Simulation summary

Calculations on an O atom (bonded to 3 In and 1 Ga at 1.95 to 2.24 Å) in amorphous In-Ga-O with In:Ga = 3:1 (defect-free, quenched sample 7) with LAK on r²SCAN geometries (remark: such values missed their lab check; a learned potential made the glass) yield a quadrupole coupling C_Q of ¹⁷O of 2.15 MHz.